Simulation summary

La3CoSn [P-1]; DFT-r2SCAN; V_zz at the Co nucleus 11.5 ×10²¹ V/m²; Co quadrupolar asymmetry parameter η_Q 0.21; magnitude of the Co quadrupole coupling constant 117 MHz; max. NQR freq. (Co) 25.0 MHz; V_zz at the Sn nucleus 6.10 ×10²¹ V/m²; Sn quadrupolar asymmetry parameter η_Q 0.84
K3Sc3US8 [#166]; r2SCAN+rVV10; V_zz at the K nucleus -2.18 ×10²¹ V/m²; K quadrupolar asymmetry parameter η_Q 0.56; magnitude of the K quadrupole coupling constant 3.18 MHz; max. NQR freq. (K) 1.67 MHz; V_zz at the Sc nucleus 0.62 ×10²¹ V/m²; Sc quadrupolar asymmetry parameter η_Q 0.52
NiCu4Al5 [#12]; DFT-r2SCAN; V_zz at the Ni nucleus -2.32 ×10²¹ V/m²; Ni quadrupolar asymmetry parameter η_Q 0.48; magnitude of the Ni quadrupole coupling constant 9.10 MHz; max. NQR freq. (Ni) 4.72 MHz
CrFe3 [Immm]; DFT-r2SCAN; V_zz at the Cr nucleus 0.95 ×10²¹ V/m²; Cr quadrupolar asymmetry parameter η_Q 0.28; magnitude of the Cr quadrupole coupling constant 3.44 MHz; max. NQR freq. (Cr) 1.74 MHz
LiTl2AgS4 [#82]; r2SCAN+rVV10; V_zz at the Li nucleus 0.023 ×10²¹ V/m²; Li quadrupolar asymmetry parameter η_Q 0.00; magnitude of the Li quadrupole coupling constant 0.023 MHz; max. NQR freq. (Li) 0.011 MHz; V_zz at the Ag nucleus 0.50 ×10²¹ V/m²; Ag quadrupolar asymmetry parameter η_Q 0.00
PrRu3B2 [P6/mmm]; DFT-r2SCAN; V_zz at the Ru nucleus 6.41 ×10²¹ V/m²; Ru quadrupolar asymmetry parameter η_Q 0.99; magnitude of the Ru quadrupole coupling constant 71.2 MHz; max. NQR freq. (Ru) 18.9 MHz; V_zz at the B nucleus -0.13 ×10²¹ V/m²; B quadrupolar asymmetry parameter η_Q 0.00
La2PdAs [#63]; r2SCAN+rVV10; V_zz at the As nucleus 1.12 ×10²¹ V/m²; As quadrupolar asymmetry parameter η_Q 0.68; magnitude of the As quadrupole coupling constant 8.39 MHz; max. NQR freq. (As) 4.51 MHz
LaRh2Ga [#59]; DFT-r2SCAN; V_zz at the Ga nucleus -4.54 ×10²¹ V/m²; Ga quadrupolar asymmetry parameter η_Q 0.84; magnitude of the Ga quadrupole coupling constant 18.8 MHz; max. NQR freq. (Ga) 10.4 MHz